Calculated properties

Q: What does HSE06 give for a neutral As monovacancy (V_As) in K3BiAs6Se12 in P-3, No. 147 (44-atom supercell, referenced to the pure elements) (remark: doubtful: it includes the strain energy of another functional's geometry)?
A: The E_f is 1.58 eV.

Task: estimate the BEEF-vdW result for substitutional Nb on the Ta site (Nb_Ta) in TaS2 in R-3m, No. 166 (1 of 8 replaced).
Answer: near-Fermi-level density of states (DOS, window half-width ≈ 0.4 eV) 0.467 states/eV per atom

Task: estimate the PBEsol result for a neutral Al monovacancy (V_Al) (site 1 of 2) in IrCoNi2Al4 in I4mm, No. 107 (32-atom supercell, referenced to the pure elements).
Answer: E_f 2.75 eV

Task: estimate the optPBE-vdW result for Y2Rh3Cu in R-3m, No. 166.
Answer: near-Fermi-level density of states (DOS, window half-width ≈ 0.4 eV) 0.742 states/eV per atom

Task: estimate the HSE12s result for a neutral Ru vacancy in Ru2RhAl3 in P-3m1 (36-atom cell).
Answer: near-Fermi-level density of states (DOS, window half-width ≈ 0.4 eV) 0.254 states/eV per atom

Q: What does r²SCAN+D3(BJ)-ATM give for SnZrBr6 in R-3?
A: The E_form is -1.49 eV atom⁻¹.

Q: What does PBEsol+D3(BJ) give for Ba4Bi2O (100) in I4mm, No. 107 (t_film = 7.8 Å)?
A: The work function Φ is 1.80 eV.

Q: What does HSE06 give for UBC (100) in Cmcm, No. 63 (t_film = 5.4 Å)?
A: The work function Φ is 3.37 eV.

Task: estimate the BEEF-vdW result for a sheet of SrGe2P2 in R-3m, No. 166 (number of layers: 1).
Answer: electron affinity (EA) 3.81 eV

Q: What does MS-PBEl give for Se substituting for S in Ba2Ca2SbBiS in I4mm (1 in 5) (remark: doubtful: it includes the strain energy of another functional's geometry)?
A: The ΔE_sub is 0.68 eV.

Q: What does PBEsol give for MgLu2B6 in P6/mmm, No. 191?
A: The E_form is -0.54 eV atom⁻¹.

Q: What does r²SCAN+D3(BJ) give for a sheet of PoHgSe2 in C2/m, No. 12 (3-layer)?
A: The cleavage energy Ecl is 0.52 J m⁻².